First-principles data

Q: What does LAK on r2SCAN geometries give for an In atom (bonded to 5 O; 2.65 Å from the defect) at interstitial H (charge -1; as a hydroxyl; nearest metals Zn at 2.4 Å, In at 2.6 Å, In at 2.6 Å, Zn at 2.8 Å and In at 3.2 Å) in amorphous InGaZnO4 (remark: such values missed their lab check, which had only other elements; a learned potential made the glass; it may ionize in a larger cell; metals trap two of the electrons, and in HSE06 such forms are almost never as stable as charge +1; includes a lasting rearrangement of the glass)?
A: The nuclear quadrupole interaction constant C_Q(¹¹⁵In) is -256 MHz.